DFT results

HSE06+D3(BJ) predicts that C5H16N2O10P2 (P-1) (pressurized to 0.5 GPa) has a calculated electronic band gap of 5.71 eV.
LAK gives S2 Se1 Sn5 Te2 (I4mm) an average electron effective mass of 0.23 m_0.
DFT-HSE06 predicts that Cu7 Pd3 (C2/m) ([001] axis strained uniaxially by -1.2%) has a calculated electronic band gap of 0.00 eV.
DFT-PBEsol gives Y2CoPt (P4/mmm) a density of electronic states g(E) within roughly 0.2 eV on either side of the Fermi level of 0.571 states/eV per atom, a Fermi velocity averaged over the Fermi surface of 4.999 10⁵ m/s, a spin polarization P close to the Fermi level of -6.09 %, a VRH shear modulus G of 41.90 GPa, an E_VRH of 111.1 GPa and an elastic stiffness constant C11 of 164.5 GPa.
r2SCAN+SOC gives Al1 Ir6 Zr1 (P4/mmm) ([001] axis strained uniaxially by -1%) a density of electronic states g(E) within roughly 0.2 eV on either side of the Fermi level of 0.763 states/eV per atom, a strain energy of 1.065 meV atom⁻¹ and an applied uniaxial stress (σ > 0 for tension) of -2.361 GPa.
Experimentally, NbS2 (phase not stated) at ambient pressure has a band gap of 0 eV (a metal, no gap). GFN1-xTB (tight binding) gives 1T-niobium disulphide (P-3m1) (pressurized to 1.5 GPa) a calculated electronic band gap of 0.00 eV.
PET-MAD-S 1.6 (machine-learned potential) gives B3 In3 N4 P2 (P3m1) (remark: doubtful: it includes the strain energy of another functional's geometry) a formation energy from the elements of 0.08 eV/atom.
PBEsol+DMFT predicts that Pd7 Ti1 (P-6m2) has a largest screened d-shell local moment in the paramagnetic phase of 0.085 μB, a max. d-shell μ_inst of 1.574 μB and a mass enhancement m*/m of 1.111.
PET-OMAD-S (machine-learned potential) gives Pd1 Se1 Sn1 Te3 (P3m1) an elastic stiffness constant C44 of 14.02 GPa, a Poisson's ratio (Hill) of 0.381, a longitudinal wave velocity of the polycrystalline aggregate of 3.335 km s⁻¹, a speed of sound (shear waves, polycrystal) of 1.461 km s⁻¹ and a Debye temperature from elastic constants of 167.4 K.
rev-vdW-DF2 gives osmium tetrachloride (OsCl4) (Cmmm) (biaxial ε_∥ = +2%, (001) plane) an atomic volume of 24.0 A^3/atom.
revTPSS predicts that Hf1 Pt2 Se8 Sn1 (P2/m) has an average electron effective mass of 0.34 m_0.
DFT-PBEsol gives Cs2 Cu2 Hf1 Se4 (C2) (remark: doubtful: it relaxed to a cell whose proportions differ from the given one's by over 8%) a ΔE relative to the C222 ordered structure (100% unlike pairs) of 126.7 meV atom⁻¹.
WC predicts that trigonal BaSi2 (P-3m1) (+0.75% biaxial strain in the (11-20) plane) has a density of electronic states g(E) within roughly 0.2 eV on either side of the Fermi level of 0.267 states/eV per atom and a Fermi velocity averaged over the Fermi surface of 5.976 10⁵ m/s.
PET-MAD-S 1.6 (machine-learned potential) gives La4 Pd3 Rh1 (P-1) (25% unlike-species pairs, P1 ordering) a formation energy from the elements of -0.85 eV/atom.
Experimentally, Cu2CdSnS4 (tetragonal, I-42m) has a density of 4.77 g/cm³ (calculated from X-ray cell). DFT-r2SCAN gives CCdTS (Cu2CdSnS4) (C2) a density ρ of 4.761 g/cm3 and a mean NN distance of 2.350 Å.
PET-OMat-S (machine-learned potential) predicts that P3 S2 Se4 Ti6 (C2/m) (remark: doubtful: it includes the strain energy of another functional's geometry) has a formation energy from the elements of -1.18 eV/atom.
PET-OMat-S (machine-learned potential) predicts that RhAg6 (I4/mmm) has a lowest zone-centre optic mode frequency (negative when imaginary) of 42.79 cm⁻¹.
DFT-r2SCAN gives K2NiF4-type Ba2ZrO4 (+3% [001] uniaxial strain, lateral dimensions fixed) a strong optical absorption onset E_onset at 10 μm⁻¹ of 4.596 eV, a reflectivity at 589 nm of 12.66 %, a refractive index n (λ = 589 nm) of 2.105, an extinction coefficient at 589 nm of 0.000, a refractive index n (λ = 193 nm) of 2.243 and an extinction coefficient at 193 nm of 1.023.
r2SCAN+rVV10 gives Al2 La1 O6 Ti1 (P4/mmm) a magnetic moment per atom of 0.10 μB per atom.
DFT (LDA) gives a two-dimensional crystal of Hg6 S3 Se2 Te1 (+2.4% in-plane biaxial strain) an average electron effective mass of 0.22 m_0.
DFT-r2SCAN predicts that PbTaNbV2O11 (R3m) (-2% biaxial strain in the (0001) plane) (remark: doubtful) has a hole conductivity effective mass (directional harmonic mean) of 1.932 m_0.
DFT-HSE06 gives molybdenum tetrabromide (MoBr4) (C2/m) ([001] axis strained uniaxially by -0.8%) a calculated electronic band gap of 0.00 eV.
DFT-HSE06 predicts that Al3 Ni1 Ti2 (R-3m) has a lowest zone-centre optic mode frequency (negative when imaginary) of 119.0 cm⁻¹.
PBEsol+DMFT gives Co1 Ge1 Hf1 (Pnma) (biaxial ε_∥ = +2.4%, (001) plane) a largest screened d-shell local moment in the paramagnetic phase of 0.243 μB, a max. d-shell μ_inst of 1.425 μB and a mass enhancement m*/m of 1.322.